HfNbC2 [P4/mmm, No. 123], neutral Nb on the Hf site, 32-atom supercell, referenced to the pure elements; DFT-PBEsol; ΔE_f 0.73 eV
GaTe (gallium telluride), neutral Te on the Ga site in a sheet, 36-atom simulation cell, Te-rich chemical potentials; PBE+D4 (remark: doubtful: it includes the strain energy of another functional's geometry); ΔE_f 1.92 eV
AlPb2TaO6 [Pmm2, No. 25], neutral O vacancy (site 2 of 5), 40-atom supercell, referenced to the pure elements; DFT (LDA) (remark: doubtful: it includes the strain energy of another functional's geometry); ΔE_f 5.65 eV
AuCrO2 [C2/m, No. 12], neutral Cr on the Au site, 32-atom supercell, referenced to the pure elements; DFT (LDA); ΔE_f -0.41 eV
RuCuAl4 [R-3m], neutral Ru vacancy, 24-atom cell, from the pure elements; BLYP (remark: doubtful: it includes the strain energy of another functional's geometry); ΔE_f 1.49 eV
BaB6 (barium hexaboride) [R-3m, No. 166], neutral B vacancy, +3% biaxial (111) strain, 28-atom supercell, Ba-rich conditions; LAK (remark: doubtful: it includes the strain energy of another functional's geometry); ΔE_f 4.46 eV
SnGeSi6 [P-42m, No. 111], neutral Sn on the Ge site, 32-atom supercell, referenced to the pure elements; DFT-PBEsol; ΔE_f 0.33 eV
demicheleite-(I) (BiSI) [Pnma], neutral Bi vacancy, 24-atom cell, from the pure elements; DFT-PBE (remark: doubtful: it includes the strain energy of another functional's geometry); ΔE_f 2.84 eV
TiRuO4 [P-421m], neutral O vacancy (next to 2 Ru and 1 Ti), 24-atom cell, from the pure elements; DFT-r2SCAN; ΔE_f 3.92 eV
GeBi2Te4 [R-3m, No. 166], neutral Te vacancy (3-fold site), 28-atom supercell, referenced to the pure elements; optB88-vdW; ΔE_f 1.56 eV
Sc8InGaAl2N12 [P-1, No. 2], neutral Sc vacancy (site 1 of 4), 24-atom supercell, referenced to the pure elements; SevenNet-0 (machine-learned potential); ΔE_f 8.02 eV
Cu2SO4 (copper(I) sulfate) [Fddd, No. 70], neutral O vacancy, 28-atom supercell, referenced to the pure elements; MACE-MPA-0+D3(BJ) (machine-learned potential); ΔE_f 2.88 eV
Cd4TeSe3 [P-43m, No. 215], neutral Te on the Cd site, 32-atom supercell, referenced to the pure elements; SevenNet-0+D3(BJ) (machine-learned potential); ΔE_f 1.62 eV
BeMg2S2Se [P3m1, No. 156], neutral Be vacancy, 24-atom supercell, referenced to the pure elements; DFT-PBE; ΔE_f 3.64 eV
Sn4Ge3Si5 [Cm], neutral Ge vacancy (next to 3 Si and 1 Sn), 36-atom cell, from the pure elements; DFT-r2SCAN (remark: doubtful: it includes the strain energy of another functional's geometry); ΔE_f 1.90 eV
In2GaAl2P5 [Cm, No. 8], neutral P vacancy (next to 2 Al and 2 Ga), 30-atom supercell, referenced to the pure elements; PET-OMat-S+D3(BJ) (machine-learned potential); ΔE_f 3.66 eV
Ti2CoNiSi8 [Cmmm], neutral Si interstitial, 24-atom cell, from the pure elements; PET-MAD-S 1.6 (machine-learned potential); ΔE_f 0.37 eV
Cd4S3Se [P3m1, No. 156], neutral S vacancy (site 3 of 3), 32-atom supercell, referenced to the pure elements; PBE+D2 (remark: doubtful: it includes the strain energy of another functional's geometry); ΔE_f 2.43 eV
Hf3TiC2N2 [P4mm, No. 99], neutral C on the N site (next to 5 Hf and 1 Ti), 32-atom supercell, referenced to the pure elements; r2SCAN+SOC (remark: doubtful: it includes the strain energy of another functional's geometry); ΔE_f 1.51 eV
BiSb3Te6 [Cm, No. 8], neutral Sb vacancy (site 2 of 3), 30-atom supercell, referenced to the pure elements; PBEsol+D3 (remark: doubtful: it includes the strain energy of another functional's geometry); ΔE_f 1.95 eV
In2GaAlN4 [P21, No. 4], neutral interstitial Al, 32-atom supercell, referenced to the pure elements; SevenNet-0 (machine-learned potential); ΔE_f 3.12 eV
NaInW2O8 [P2], neutral O vacancy (site 3 of 4), 24-atom cell, from the pure elements; DFT-r2SCAN; ΔE_f 4.25 eV
NbW2MoS8 [P-6m2, No. 187], neutral interstitial Nb, 36-atom supercell, referenced to the pure elements; DFT (LDA) (remark: doubtful: it includes the strain energy of another functional's geometry); ΔE_f 1.11 eV
NbS2Cl2 [C2/m], neutral Nb vacancy, 30-atom cell, from the pure elements; DFT (LDA) (remark: doubtful: it includes the strain energy of another functional's geometry); ΔE_f 5.72 eV
Al3PAsSb [P3m1], neutral As-on-P antisite, 24-atom cell, from the pure elements; PET-OMat-S (machine-learned potential); ΔE_f 0.16 eV
NbReSi [P31m, No. 157], neutral Re on the Si site (6-fold site), 27-atom supercell, referenced to the pure elements; LAK (remark: doubtful: it includes the strain energy of another functional's geometry); ΔE_f 2.88 eV
HgZnSSe [R3m], neutral Se vacancy, 28-atom cell, from the pure elements; DFT-PBEsol (remark: doubtful: it includes the strain energy of another functional's geometry); ΔE_f 2.24 eV
Nb2SSe3 [P3m1], neutral Se vacancy (site 3 of 3), 24-atom cell, from the pure elements; PBE+D3(BJ); ΔE_f 2.39 eV
Sc3InN4 [Pm-3m], neutral In vacancy, 32-atom cell, from the pure elements; PET-OMat-S+D3(BJ) (machine-learned potential); ΔE_f 4.57 eV
Ti4PtAl7 [Pmmm, No. 47], neutral Ti vacancy (next to 10 Al and 2 Ti), 24-atom supercell, referenced to the pure elements; DFT-r2SCAN (remark: doubtful: it includes the strain energy of another functional's geometry); ΔE_f 2.28 eV
In3GaSe3S [P3m1, No. 156], neutral Se on the S site, 32-atom supercell, referenced to the pure elements; r2SCAN+D3(BJ)-ATM (remark: doubtful: it includes the strain energy of another functional's geometry); ΔE_f 0.20 eV
W2SSe3 [Pmn21], neutral W vacancy (next to 3 S and 3 Se), 24-atom cell, from the pure elements; PET-MAD-S 1.6+D3(BJ) (machine-learned potential); ΔE_f 4.66 eV